compound, space group, method, ΔE_f [eV/atom]
In₂Ga₃AsSb₄, "R3m, No. 160", PET-OMat-S+D3(BJ) (machine-learned potential), -0.08
Ti2NiAg, P4/mmm, rSCAN, -0.10
TiNbGeC, "P3̄m1, No. 164", hybrid DFT (HSE06), -0.79
defect chalcopyrite MgGa₂Se₄, -, hybrid DFT (HSE06), -0.93